First-principles data

polar orthorhombic (Pca21) Hf0.75Zr0.25O2 with Al on 6.25% of the cation sites and compensating vacancies on 1.56% of the O sites, stress-free, one quasi-random Hf23Zr7Al2O63 cell by r2SCAN+rVV10 -> CN_eff(Al) 5.0, mean interatomic distance from Al to its bonded neighbors 1.900 Å, CN_eff(Hf) 6.6, mean interatomic distance from Hf to its bonded neighbors 2.124 Å, CN_eff(Zr) 6.6, mean interatomic distance from Zr to its bonded neighbors 2.133 Å
zinc blende AlN co-doped with 8.33% Li and 16.7% Ti on the cation sites, stress-free, Al36Ti8Li4N48 SQS supercell, one configuration by r2SCAN+rVV10 -> CN_eff(Al) 3.9, mean interatomic distance from Al to its bonded neighbors 1.891 Å, CN_eff(Li) 3.7, mean interatomic distance from Li to its bonded neighbors 2.028 Å, CN_eff(Ti) 3.8, mean interatomic distance from Ti to its bonded neighbors 1.912 Å
planar-constrained hexagonal h-AlN with 8.33% of the cations replaced by Mg and 8.33% by Zr, on a wurtzite-phase (0001) template at -1% epitaxial strain, single quasirandom Al40Mg4Zr4N48 supercell by r2SCAN+rVV10 -> CN_eff(Al) 3.4, mean interatomic distance from Al to its bonded neighbors 1.813 Å, CN_eff(Mg) 3.9, mean interatomic distance from Mg to its bonded neighbors 1.965 Å, CN_eff(Zr) 4.0, mean interatomic distance from Zr to its bonded neighbors 2.008 Å
monoclinic (P21/c) Hf0.5Zr0.5O2 with Al on 3.12% and Gd on 3.12% of cation sites and compensating vacancies on 1.56% of O sites, stress-free, Hf15Zr15AlGdO63 SQS supercell, one configuration by r2SCAN+rVV10 -> CN_eff(Al) 4.9, mean interatomic distance from Al to its bonded neighbors 1.907 Å, CN_eff(Hf) 6.7, mean interatomic distance from Hf to its bonded neighbors 2.125 Å, CN_eff(Zr) 6.6, mean interatomic distance from Zr to its bonded neighbors 2.137 Å
planar-constrained hexagonal h-AlN with 16.7% of the cations replaced by Li and 16.7% by Ta, stress-free, Al32Li8Ta8N48 SQS supercell, one configuration by r2SCAN+rVV10 -> CN_eff(Al) 4.3, mean interatomic distance from Al to its bonded neighbors 1.936 Å, CN_eff(Li) 4.2, mean interatomic distance from Li to its bonded neighbors 2.068 Å, CN_eff(Ta) 4.5, mean interatomic distance from Ta to its bonded neighbors 1.995 Å
rock salt-type Al0.75Sc0.25N:Zn,Zr (2.08% Zn, 2.08% Zr, relative to all cations), stress-free, Al34Sc12ZrZnN48 SQS supercell, one configuration by r2SCAN+rVV10 -> CN_eff(Al) 5.9, mean interatomic distance from Al to its bonded neighbors 2.062 Å, CN_eff(Sc) 5.9, mean interatomic distance from Sc to its bonded neighbors 2.157 Å, CN_eff(Zn) 5.7, mean interatomic distance from Zn to its bonded neighbors 2.153 Å
zinc blende AlN with Be on 12.5% of the cation sites and Zr on 12.5% of the cation sites, stress-free, one quasi-random Al36Be6Zr6N48 cell by r2SCAN+rVV10 -> CN_eff(Al) 4.0, mean interatomic distance from Al to its bonded neighbors 1.895 Å, CN_eff(Zr) 4.0, mean interatomic distance from Zr to its bonded neighbors 2.048 Å, CN_eff(Be) 3.8, mean interatomic distance from Be to its bonded neighbors 1.831 Å